TiNb5C4(0 0 1) slab in C2/m, top layer half a plane of Nb, then Nb and C / DFT (r2SCAN) / Δz of surface Nb (positive away from the slab center): -0.20 Å
Sr3BiP(0 1 0) slab in Pnma, top layer half a plane of SrBi, then Sr / r²SCAN+rVV10 / Δz of surface Sr (positive away from the slab center): 0.01 Å / Δz of surface Bi (positive away from the slab center): -0.25 Å
BaV4O9(1 0 -1) slab in P2/c, top layer O, then O / r²SCAN+U / Δz of surface O (positive away from the slab center): -0.05 Å
BaF4(0 1 1) slab in P21/m, top layer half a plane of F, then half a plane of F and F / DFT (r2SCAN) / Δz of surface F (positive away from the slab center): 0.26 Å
BiZr2O2(0 0 1) slab in I4/mmm, top layer half a plane of Bi, then Zr / DFT (r2SCAN) / Δz of surface Bi (positive away from the slab center): 0.16 Å
Hf2ZrC3 in P-3m1, (10-12) surface, ending in Hf2ZrC3 over Hf2ZrC3 / DFT (r2SCAN) / Δz of surface C (positive away from the slab center): -0.01 Å / Δz of surface Hf (positive away from the slab center): -0.10 Å / Δz of surface Zr (positive away from the slab center): -0.06 Å
Ba5Se4S(0 0 1) slab in Immm, top layer half a plane of BaS, then BaSe / r²SCAN+rVV10 / Δz of surface S (positive away from the slab center): -0.21 Å / Δz of surface Ba (positive away from the slab center): -0.17 Å
bcc Fe(1 1 0) slab in Im-3m, top layer Fe, then Fe / DFT (r2SCAN) / Δz of surface Fe (positive away from the slab center): -0.04 Å
Sc2HfAlC in P4/mmm, (101) surface, ending in half a plane of ScHf over ScAlC / DFT (r2SCAN) / Δz of surface Sc (positive away from the slab center): 0.01 Å / Δz of surface Hf (positive away from the slab center): -0.24 Å
Y5PdAl4(1 0 5) slab in P4/mmm, top layer Y5PdAl4, then Y5PdAl4 / DFT (r2SCAN) / Δz of surface Al (positive away from the slab center): -0.06 Å / Δz of surface Pd (positive away from the slab center): -0.34 Å
Y2Co17(01-12) slab in R-3m, top layer half a plane of Co, then YCo / DFT (r2SCAN) / Δz of surface Co (positive away from the slab center): -0.07 Å
PrP3O9(1 1 0) slab in C2221, top layer PrO, then 2 O / DFT (r2SCAN) / Δz of surface O (positive away from the slab center): 0.01 Å / Δz of surface Pr (positive away from the slab center): -0.32 Å
calcite-type ZnCO3(10-14) slab, top layer O, then ZnCO / DFT (r2SCAN) / Δz of surface O (positive away from the slab center): -0.03 Å
Hf3Ge2(1 0 0) slab in P4/mbm, top layer half a plane of Hf, then Ge / DFT (r2SCAN) / Δz of surface Hf (positive away from the slab center): -0.16 Å
VCoSi in Pnma, (210) surface, ending in Si over V / DFT (r2SCAN) / Δz of surface Si (positive away from the slab center): 0.12 Å
sinhalite (MgAlBO4), (1 2 1) facet, top layer half a plane of O, then 3 O / DFT (r2SCAN) / Δz of surface O (positive away from the slab center): 0.13 Å